Computed values

According to collision-limit rate theory on PW6B95-D3(BJ)//ωB97X-D3(BJ), the gas-phase reaction Sn(NH2)2Cl2 + NH3 → Sn(NH2)3Cl + HCl (remark: the same calculation in ωB97M-V missed its lab check on rates; no saddle was found, and the real rate may be far lower) has an upper bound on log10(k_∞/cm³ molecule⁻¹ s⁻¹) at 100 °C of -21.5, an upper bound on log10(k_∞/cm³ molecule⁻¹ s⁻¹) at 200 °C of -18.9, an upper bound on log10(k_∞/cm³ molecule⁻¹ s⁻¹) at 300 °C of -17.2 and an upper bound on log10(k_∞/cm³ molecule⁻¹ s⁻¹) at 400 °C of -16.0.
According to LC-ωPBE-D3(BJ)/SMD//B3LYP-D4 with no outer waters, ligand substitution in aqueous medium ([NbO(OH)3(H2O)2] + C10H16N2O8 ⇄ [NbO(C10H13N2O8)(H2O)] + 4 H2O) (ligand, in any protonation state: ethylenediaminetetraacetate) (remark: not checked against measurements, and ωB97M-V/SMD's mean absolute error on binding constants is 9.3 log units) has a log K at 25 °C of 17.6.
According to TASK on r2SCAN+rVV10 geometries, a short-circuited Ru(0001)/HfO2(111)/Ru(0001) capacitor with a polar Pca2_1 film (6 cation planes thick, hcp Ru strained to fit the film, abrupt single-domain model, polarization counted from cubic fluorite, with 1/2 O removed and 1/2 F added for each outermost cation at its top interface, polarized toward the top interface) (remark: not checked against measurements) has a ΔΦ_Bn (top interface, vs. stoichiometric interface) of -0.11 eV.
At the RPBE//r2SCAN+rVV10 level, the ligand transfer F* + MoO2Cl2 → Cl* + MoO2FCl, which hands Cl to a top Zn atom (originally bonded to 4 F and 1 O) on fluorinated wurtzite ZnO(10-10), with 11.9 F per nm² (1.34 nm² cell) (remark: r2SCAN+rVV10 missed its lab check on barriers; a lower path may exist; other bonds change too; the surface is metastable, as it has a lower form) shows a barrier height measured from the adsorbed state of 0.46 eV, a transition-state energy relative to the separated reactants of 0.81 eV and a barrier for the reverse step, starting from the adsorbed products of -0.02 eV.
According to HSE06 on r2SCAN geometries, an O atom (bonded to 3 Ga; 2.35 Å from the defect) at interstitial H (charge -1; as a hydroxyl; nearest metals Ga at 2.5 Å, Ga at 2.5 Å, Ga at 2.6 Å, Ga at 3.0 Å and Ga at 3.1 Å) in amorphous Ga-Zn oxide (Ga:Zn = 2:1) (remark: such values missed their lab check; a learned potential made the glass; metals trap two of the electrons; includes a lasting rearrangement of the glass) has a ¹⁷O quadrupole coupling constant (C_Q) of 6.21 MHz.
At the PBEsol on HSE06 geometries level, Al on Y's site next to a vacancy of O in cubic Y2O3 in Ia-3 (charge -1, spin 1/2, on the Y site with 6 O at a mean 2.28 Å, about C1 symmetry, nucleus: Al with 2 O at 1.80 to 1.81 Å, part of the defect, 3.31 Å from the atom with the most spin) shows a ²⁷Al C_Q of 19.7 MHz and a net spin within the atom's Voronoi cell of 0.120 electrons.
At the r2SCAN ΔSCF on r2SCAN+rVV10 geometries level, a surface As atom (bonded to 3 Ga, and to Ta of the adsorbate; 0.1 Å below the adsorbate-free surface's top heavy atom) beside intact adsorbed Ta(NMe2)5 on bare GaAs(110) (coverage 0.74 per nm²) (remark: its lab check passed, but had no case like this; its calibration, in a metal, may not carry over) shows an As 3d5/2 binding energy (referenced to the vacuum level of the adsorbate-free surface, calibrated to one measured line) of 45.40 eV.
According to RPBE//r2SCAN+rVV10, the reaction Ga* + 3 F* + 2 HNMe2(g) → Ga vacancy + GaF(NMe2)2(g) + 2 HF(g) at a top Ga atom (originally bonded to 6 F) on six-coordinated surface site of GaF3(01-12) (surface area of 2.01 nm² per cell) (remark: r2SCAN+rVV10 missed its lab check on which materials etch) has an overall reaction energy, normalised to the number of atoms removed of 3.04 eV.
At the ωB97M-V//ωB97X-D3(BJ) level, the gas-phase oxidative addition Cu(acac) + H2O → CuH(acac)(OH) (acac: acetylacetonate) (remark: this method missed its lab check on activation energies) shows an activation enthalpy at 298 K relative to the separated reactants on the singlet surface of 109.0 kJ/mol.
At the rev-vdW-DF2 level, a bilayer of GaSe-type Ga2SSe (S-Ga-Ga-Se from the bottom) on ZrS2 in AbC BaaB stacking (sites labeled bottom to top, uppercase for anions and lowercase for cations, strained to the same lattice parameter) (remark: not checked against measurements; sensitive to the choice of valence shells) shows an energy relative to AbC AccA stacking of 11.53 meV per unit cell and an interlayer distance between facing atomic planes of 3.071 angstrom.
According to harmonic transition-state theory on optB88-vdW//rev-vdW-DF2, the reaction SiHF2* → SiF2* + H* on Ir(100) (remark: the same calculation in rev-vdW-DF2 missed its lab check on barriers; the saddle is mainly another motion than the bond's breaking) has a log10 of the rate constant of the forward reaction in s⁻¹ at 200 °C of 12.0, a log10 of the rate constant of the forward reaction in s⁻¹ at 300 °C of 12.1, a log10 of the rate constant of the forward reaction in s⁻¹ at 400 °C of 12.1 and a log10 k_b (s⁻¹ per site, unit coverages) at 300 °C of 2.0.
At the r2SCAN level, a Zn atom (bonded to 4 O at 1.94 to 2.07 Å) (the lower in coupling of 2 such) in amorphous Ga-Zn oxide (Ga:Zn = 1:5) (defect-free, quenched sample 4) (remark: such values missed their lab check; a learned potential made the glass) shows a C_Q(⁶⁷Zn) of 13.4 MHz and a η (EFG) of 0.84.
According to r2SCAN, ZrO2 in P21/c, monoclinic (baddeleyite cell with a < b < c and β = 99°, tensile strain along [100] under uniaxial-stress conditions) has a tensile Cauchy stress σ at a strain of 11.2% of 24.5 GPa, a tensile Cauchy stress σ at a strain of 11.9% of 25.6 GPa and a tensile Cauchy stress σ at a strain of 12.2% of 26.0 GPa.
At the r2SCAN ΔSCF level, an In atom (neighbours O at 2.12, 2.13, 2.19, 2.28 and 2.35 Å; H at 1.90 Å; nearest metal In at 3.30 Å; 1.9 Å from the defect) at an O vacancy with one H 2.1 Å away (charge -1; as H on metal; the missing O was bonded to 3 In and 1 Zn; the metals nearest to the vacant site are In at 1.6 Å, In at 1.8 Å, Zn at 2.4 Å, In at 2.8 Å and In at 3.5 Å) in amorphous 10:1:1 indium-gallium-zinc oxide (remark: not checked against measurements; a learned potential made the glass; it may ionize in a larger cell; metals trap two of the electrons, and in HSE06 such forms are almost never as stable as charge +1; without the cell's charged background, about 0.2 eV higher per unit of positive charge) shows an In 3d chemical shift in binding energy, referenced to the average of all In sites in the defect-free film of -0.38 eV.
At the HSE06 on r2SCAN geometries level, an O atom (bonded to 1 In and 2 Ga at 1.79 to 2.12 Å) (the higher in coupling of 2 such) in amorphous 3:2:1 indium-gallium-zinc oxide (non-defective cell, melt-quench realization 4) (remark: such values missed their lab check; a learned potential made the glass) shows a ¹⁷O quadrupole coupling constant (C_Q) of 6.65 MHz.
At the CCSD(T) with measured sublimation enthalpies level, the reaction MoH2Cp2(g) + 5 O2(g) → Mo(s) + 10 CO(g) + 6 H2(g) shows a Δ_rH(298 K) of -14.50 eV.